Computed values

gas-phase dissociative electron attachment e⁻ + Sb(SiMe3) → Sb⁻ + SiMe3; ωB97M-V//ωB97X-D3(BJ) (remark: not checked against measurements); thermodynamic energy threshold E_thr at 0 K: 1.33 eV
gas-phase dissociative ionization e⁻ + n-C5H12 → nBu + CH3⁺ + 2 e⁻, parent molecule: pentane; ωB97M-V//ωB97X-D3(BJ); thermodynamic energy threshold E_thr at 0 K: 13.52 eV